Calculated properties

barium nickel trioxide (BaNiO3) (space group P6_3mc) by HSE => calculated band-gap energy 3.15 eV
purple plague (gold dialuminide), sodium incorporated on the aluminum sublattice (NaAl), dopant: Na, 12.5% by WC => DOS near EF (about ±0.4 eV) 0.336 states/eV per atom
Li2TaO3 (space group C2/m), neutral lithium monovacancy (VLi) (site 3 of 3), 36-atom supercell, elemental reference states by HSE (remark: doubtful: it includes the strain energy of another functional's geometry) => ΔEf 2.09 eV
HfPTe (space group C2/m), neutral phosphorus self-interstitial (P_i), 30-atom simulation cell by GAM => DOS near EF (about ±0.4 eV) 0.276 states/eV per atom
Sc4AuGa3 (space group P4/mmm), neutral gold-on-gallium antisite (AuGa) (site 2 of 2), 32-atom simulation cell by WC => DOS near EF (about ±0.4 eV) 0.677 states/eV per atom
Cu3BiS4 (space group I-42m), neutral bismuth monovacancy (VBi), 32-atom simulation cell by vdW-DF3-opt1 => DOS near EF (about ±0.4 eV) 0.705 states/eV per atom
Hf5Fe2Au (space group I4/mcm), neutral hafnium monovacancy (VHf) (14-fold site), 32-atom supercell, elemental reference states by optB86b-vdW (remark: doubtful: it includes the strain energy of another functional's geometry) => ΔEf 2.30 eV
YMoN3 (space group Pmc2_1) by SevenNet-l3i5 (machine-learned potential) => E_form -0.87 eV/atom
Ca2AgZn3Sn4 (space group P-4m2), neutral zinc-on-tin antisite (ZnSn) (site 1 of 3), 30-atom supercell, elemental reference states by r²SCAN (remark: doubtful) => ΔEf -0.12 eV
CrCo5Ga4 (space group P4/mmm) by GGA-PBEsol => lattice parameter a 2.830 Å, unit-cell edge length c 14.24 Å, calculated density 9.107 g/cm3, mean NN distance 2.447 Å, shortest interatomic distance d_min 2.420 Å
Po2Bi2S (space group R-3m), two-dimensional (2D) nanosheet, 2 layers thick by SG4 => electron affinity 4.33 eV
TaNb5AsP5 (space group P1), neutral arsenic-on-tantalum antisite (AsTa), 48-atom supercell, elemental reference states by MACE-MPA-0 (machine-learned potential) => ΔEf 3.34 eV
Cu2TiTe3, iodine incorporated on the tellurium sublattice (ITe) (next to 3 Cu and 2 Ti) in a sheet, dopant: I, 5.56% by HSE (remark: doubtful) => electron work function 4.17 eV
Hf3S4Se2 (space group P31m), neutral sulfur-on-selenium antisite (SSe), 27-atom supercell, elemental reference states by r2SCAN+rVV10 (remark: doubtful: it includes the strain energy of another functional's geometry) => ΔEf -0.49 eV
Mo4Ni3 (space group Cmmm), titanium incorporated on the molybdenum sublattice (TiMo) (15-fold site), on 1 of 16 sublattice sites by optB88-vdW => DOS near EF (about ±0.4 eV) 1.136 states/eV per atom
ScZrSnC(11-20) slab (space group P-6m2), 6.7 Å thick film by HSE03 => electron work function 3.07 eV
Mg2ZrO4 (space group I4_1/amd), gold incorporated on the magnesium sublattice (AuMg), on 1 of 8 sublattice sites by GGA-PBEsol (remark: doubtful) => net μ_spin per cell 0.500 μ_B, maximum site-projected spin moment 0.243 μ_B
Co2GaAl (space group Fm-3m), (110) surface, 4.0 Å film by r2SCAN+SOC => DOS near EF (about ±0.2 eV) 0.648 states/eV per atom, maximum site-projected spin moment 1.413 μ_B, maximum absolute site-resolved orbital moment m_orb 0.071 μ_B
In2ZrTe3 (space group C2/m) by r²SCAN => shortest interatomic distance d_min 2.932 Å
ordered Ge0.75Si0.25(010) slab (space group Pmc2_1), H-passivated thin film, t = 20.6 Å by rMS-RPBEl => electron affinity 3.53 eV
GeHfO3 (space group R3m) by HSE => electron band mass 0.62 m_e
InGa2As2Sb (space group Imm2) by MS2 (remark: doubtful: it includes the strain energy of another functional's geometry) => E_form -0.20 eV/atom
dimagnesium tricarbide (Mg2C3) (space group C2/m), (010) face, 14.0 Å thick film by N12 => calculated lowest direct bandgap 1.877 eV
Pd3Te3Se (space group Cm) by HISS => DOS near EF (about ±0.4 eV) 0.365 states/eV per atom, enthalpy of mixing ΔH_mix from the C2/m end members Pd3Te4 and Pd3Se4 7.295 meV per atom
Ge7S2Se4Te (space group Cm), neutral selenium monovacancy (VSe) (site 2 of 4), 42-atom simulation cell by HSE => calculated gap between the highest occupied and lowest unoccupied levels 0.000 eV
VNbMo2O10 (space group P4mm), neutral molybdenum monovacancy (v_Mo), 28-atom simulation cell by GGA-PBEsol => DOS near EF (about ±0.4 eV) 0.236 states/eV per atom, spin polarization near the Fermi level -50.82 %, net μ_spin per cell 2 μ_B, maximum site-projected spin moment 0.260 μ_B
Cr6GaGe (space group Pm-3) by DFT-LDA => DOS near EF (about ±0.4 eV) 0.721 states/eV per atom
CaAlAsO(11-20) slab (space group P6_3mc), 5.8 Å thick film by r2SCAN+D3(BJ) => electron affinity 2.73 eV
MgAl2GeN4 (space group I-42m) by r²SCAN (remark: doubtful) => directionally averaged hole effective mass (harmonic mean) 0.744 m_e
Zn3As2O8 (space group P-1) by r2SCAN+D3(BJ) => E_form -1.53 eV/atom
SnSi2N4 (space group Cc), carbon incorporated on the nitrogen sublattice (CN) (site 2 of 4), on 1 of 16 sublattice sites by MACE-MPA-0+D3(BJ) (machine-learned potential) => ΔE_sub 2.46 eV
Sr6IrRhC6P4N2 (space group Pm) by N12 => V/N 21.1 Å³ per atom